First-principles data

polar orthorhombic (Pca21) Hf0.5Zr0.5O2 with Ba on 6.25% of the cation sites and compensating vacancies on 3.12% of the O sites, ε = -2% (biaxial), (001) film, Hf15Zr15Ba2O62 SQS supercell, uniform P reversal along the tetragonal-mediated path by r2SCAN+rVV10 (remark: not checked against measurements; the tetragonal structure is distorted; the reversed state isn't stable) → ΔE‡ to reach the t phase 47.8 meV per formula unit